DFT results

Crystal  Case  Theory  Remark  Result
SiCl3F* scission to SiCl3* + F* on Si-terminated ZrSi2 (021) (axis convention c < a < b)  -  harmonic transition-state theory on optB88-vdW//rev-vdW-DF2  the same calculation in rev-vdW-DF2 missed its lab check on barriers; a lower path, on which other bonds change too, may exist; DFT didn't follow the whole path  log10(k_f/s⁻¹) at 200 °C 5.2; log10(k_f/s⁻¹) at 300 °C 6.4; log10(k_f/s⁻¹) at 400 °C 7.3; log10(k_rev/s⁻¹) at 300 °C, per site at unit coverages -1.8; base-10 logarithm of the reactive sticking coefficient at 300 °C -6.0
NH3* + F* → NH2* + HF* on Al/Cu-terminated η2-CuAl(001) (b < c < a setting)  -  harmonic transition-state theory on RPBE//rev-vdW-DF2  a lower minimum lies just before the saddle  log₁₀(k_1/s⁻¹), forward step, per site with θ = 1 for each adsorbed reactant, T = 200 °C -6.8; log₁₀(k_1/s⁻¹), forward step, per site with θ = 1 for each adsorbed reactant, T = 300 °C -3.5; log₁₀(k_1/s⁻¹), forward step, per site with θ = 1 for each adsorbed reactant, T = 400 °C -1.2
the reaction Ni(acac)2* → Ni(CH3C(O)CHC(CH2)O)(acac)* + H* on Ni/Si-terminated NiSi(111) precovered with 7.8 Ni per nm²  1.54 nm² cell, acac: acetylacetonate  harmonic transition-state theory on rev-vdW-DF2  this method missed its lab check on clean surfaces' barriers; may be too fast, as any rise to the separated fragments isn't counted  log10(k_f/s⁻¹) at 200 °C 3.2; log10(k_f/s⁻¹) at 300 °C 4.9; log10(k_f/s⁻¹) at 400 °C 6.0; base-10 logarithm of the reactive sticking coefficient at 300 °C 0.0
CH3CH(a) → CH2CH(a) + H(a) on the Al-terminated (10-11) face of Ni2Al3  -  harmonic transition-state theory on r2SCAN+rVV10//rev-vdW-DF2  the same calculation in rev-vdW-DF2 missed its lab check on barriers  log10(k_f/s⁻¹) at 200 °C 2.6; log10(k_f/s⁻¹) at 300 °C 4.4; log10(k_f/s⁻¹) at 400 °C 5.7; log10(k_rev/s⁻¹) at 300 °C, per site at unit coverages 3.7
the reaction cyclo[C(CH3)(O)CHCHCHCH]* + O* → cyclo[C(CH3)(O)CHCCHCH]* + OH* on Rh(100)  -  harmonic transition-state theory on rev-vdW-DF2  this method missed its lab check on barriers  log₁₀(k_1/s⁻¹), forward step, per site with θ = 1 for each adsorbed reactant, T = 200 °C -1.1; log₁₀(k_1/s⁻¹), forward step, per site with θ = 1 for each adsorbed reactant, T = 300 °C 1.3; log₁₀(k_1/s⁻¹), forward step, per site with θ = 1 for each adsorbed reactant, T = 400 °C 3.0; log10(k_rev/s⁻¹) at 300 °C, per site at unit coverages 4.8
NH2* + O* -> NH* + OH* on Al/Ru-terminated RuAl (110)  -  harmonic transition-state theory on RPBE//rev-vdW-DF2  -  log₁₀(k_1/s⁻¹), forward step, per site with θ = 1 for each adsorbed reactant, T = 200 °C 3.5; log₁₀(k_1/s⁻¹), forward step, per site with θ = 1 for each adsorbed reactant, T = 300 °C 5.1; log₁₀(k_1/s⁻¹), forward step, per site with θ = 1 for each adsorbed reactant, T = 400 °C 6.3; log10(k_rev/s⁻¹) at 300 °C, per site at unit coverages 5.5
cyclo[CH2CH2CH2CH2CH2]* → cyclo[CH2CH2CH2CH2CH]* + H* on Al/Cu-terminated θ-CuAl2(101)  -  harmonic transition-state theory on r2SCAN+rVV10//rev-vdW-DF2  the same calculation in rev-vdW-DF2 missed its lab check on barriers  log10(k_f/s⁻¹) at 200 °C -1.4; log10(k_f/s⁻¹) at 300 °C 0.9; log10(k_f/s⁻¹) at 400 °C 2.5; log10(k_rev/s⁻¹) at 300 °C, per site at unit coverages 0.4; base-10 logarithm of the reactive sticking coefficient at 300 °C -11.6
the reaction CH3CH2OH* → CH3CH2O* + H* on Ir(111) precovered with 1.9 (MeCp) per nm²  1.61 nm² cell  harmonic transition-state theory on RPBE//rev-vdW-DF2  the reactant is unbound in this method, so this means little  log10(k_f/s⁻¹) at 200 °C 6.8; log10(k_f/s⁻¹) at 300 °C 7.7; log10(k_f/s⁻¹) at 400 °C 8.4
reaction Ti(N(CH3)2)3(Cp)* → Ti(N(CH3)2)3* + (Cp)* on Si-terminated C54-TiSi2(111) precovered with 17.6 Ti per nm²  supercell area of 1.82 nm²  harmonic transition-state theory on RPBE//rev-vdW-DF2  the program warned about an electronic state; an adsorbed state may be short-lived; may be too fast, as any rise to the separated fragments isn't counted  log10(k_f/s⁻¹) at 200 °C 12.8; log10(k_f/s⁻¹) at 300 °C 12.9; log10(k_f/s⁻¹) at 400 °C 12.9
splitting of surface-bound CH2CHCH2 into surface-bound CH2CHCH and H on the Al/Rh-terminated (110) face of RhAl already carrying 5.9 AlCl adsorbates per square nanometer  supercell area of 1.01 nm²  harmonic transition-state theory on optB88-vdW//rev-vdW-DF2  the same calculation in rev-vdW-DF2 missed its lab check on clean surfaces' barriers; an adsorbed state may be short-lived; a lower path, on which other bonds change too, may exist; only an estimate, as no saddle converged  log10(k_f/s⁻¹) at 200 °C -2.2; log10(k_f/s⁻¹) at 300 °C 0.6; log10(k_f/s⁻¹) at 400 °C 2.5; log10(k_rev/s⁻¹) at 300 °C, per site at unit coverages 10.5
surface reaction MoOCl4_ad → MoCl4_ad + O_ad on Si-terminated Mo3Si(110) in the presence of 14.8 coadsorbed H per nm²  supercell area of 1.35 nm²  harmonic transition-state theory on rev-vdW-DF2  this method missed its lab check on clean surfaces' barriers; the layer rearranges into a higher form than its reference, and a lower one may exist; it may split as it lands; the saddle has no imaginary mode on a rigid slab; the saddle is mainly another motion than the bond's breaking; may be too fast, as any rise to the separated fragments isn't counted  log10(k_f/s⁻¹) at 200 °C 4.8; log10(k_f/s⁻¹) at 300 °C 6.1; log10(k_f/s⁻¹) at 400 °C 7.1
reaction AlH2(CH3O)* → AlH2* + CH3O* on Al-terminated D0₂₃-ZrAl3(110)  -  harmonic transition-state theory on rev-vdW-DF2  this method missed its lab check on barriers  log10(k_f/s⁻¹) at 200 °C 5.3; log10(k_f/s⁻¹) at 300 °C 6.6; log10(k_f/s⁻¹) at 400 °C 7.5; log10(k_rev/s⁻¹) at 300 °C, per site at unit coverages 8.5; base-10 logarithm of the reactive sticking coefficient at 300 °C 0.0